Computed values

silver thioaluminate (AgAlS2) (space group P3m1, No. 156), sheared by +3% between the [1-100] and [0001] axes by PET-OMat-S (machine-learned potential) → strain energy per atom 0.908 meV atom⁻¹, τ_shear 0.550 GPa
barium calcium bismuth bromide (BaCaBiBr) (space group R-3m, No. 166) by PBEsol → harmonic average of the effective mass of holes over crystal directions 1.358 m0
pyrochlore Y2V2O7, biaxially strained by +0.75% in the (111) plane by SevenNet-0 (machine-learned potential) → volume 11.9 A^3/atom
K6H2ClF3 (space group Cm, No. 8) by SevenNet-0 (machine-learned potential) → G_VRH 10.09 GPa, VRH-averaged elastic modulus E 25.69 GPa, isotropic Poisson ratio (VRH) 0.273, longitudinal sound speed in the polycrystalline material 4.042 km s⁻¹, aggregate shear-wave velocity V_S 2.260 km s⁻¹, elastic Debye temperature θ_D 263.2 K